1. CaAl2O(BO3)2 (space group R32): HSE calculated smallest direct gap 6.53 eV, crystallographic density Dx 2.40 g cm⁻³, energy relative to competing phases 13 meV/atom
2. titanium(III) sulfide (Ti2S3) (space group R-3c, rhombohedral): r²SCAN total magnetic moment per atom 0.00 μ_B/atom